Simulation summary

Compound, Symmetry, Case, Theory, Result
δ-WN, #187, -, WC, D(E) averaged from about 0.2 eV below to about 0.2 eV above E_F 0.492 states/eV per atom; ⟨v_F⟩ 7.328 10⁵ m/s
MoGeSi, I4mm, "(110) surface, 4.6 Å film", revPBE, D(E) averaged from about 0.2 eV below to about 0.2 eV above E_F 0.665 states/eV per atom
Mn1 Zn1(110) surface, #221, 10.4 Å slab, DFT (LDA), D(E) averaged from about 0.2 eV below to about 0.2 eV above E_F 0.877 states/eV per atom; spin polarization P close to the Fermi level -57.78 %; highest spin magnetic moment among all atomic sites 3.153 μB
Au1 Ni2 Sn1(110) surface, #225, 6.5 Å slab, DFT (PBE), D(E) averaged from about 0.2 eV below to about 0.2 eV above E_F 0.618 states/eV per atom